When an O atom (bonded to 3 In; 1.72 Å from the defect) at interstitial H (charge +1; as a hydroxyl; nearest metals In at 2.4 Å, In at 2.6 Å, In at 2.8 Å, In at 2.9 Å and In at 3.4 Å) in In-Ga-Zn oxide (amorphous, 3:1:2 metal atomic ratio) is calculated with HSE06 on r²SCAN geometries (remark: such values missed their lab check; a learned potential made the glass), the ¹⁷O quadrupolar coupling constant C_Q is 3.99 MHz.